| crystal | symmetry | system | method | volume per atom [Å³ per atom] |
|---|---|---|---|---|
| FePd6Au | #123 | +0.5% biaxial strain in the (110) plane | MACE-MPA-0 (machine-learned potential) | 16 |
| ordered Pt2Ge0.5Si0.5 | #12 | at 6 GPa | PET-OMat-S (machine-learned potential) | 16 |